We ran LDA on ZnCa₂SrBa in P4/mmm, tetragonal and found that its density of states within about 0.2 eV of the Fermi level is 1.313 states/eV per atom.
We ran r2SCAN on TiZr₂In in P4/mmm, tetragonal and found that its density of states within about 0.2 eV of the Fermi level is 0.921 states/eV per atom, its mean Fermi velocity is 2.961 10⁵ m/s, its Drude plasma energy (mean over directions) is 4.190 eV, its Drude plasma energy (in the basal plane) is 4.353 eV, its Drude plasma energy (along c) is 3.843 eV and its resistivity times mean free path, ρλ (mean over directions) is 12.06 10⁻¹⁶ Ω m².
When HfAu5Al in P4/mmm (on the lattice of HfPt5Al) is calculated with r2SCAN, the density of states within about 0.2 eV of the Fermi level is 0.521 states/eV per atom.
When InGa3P2Sb2 in P3m1 (on the lattice of InAl3P2Sb2) is calculated with HSE06, the density of states within about 0.2 eV of the Fermi level is 0.019 states/eV per atom.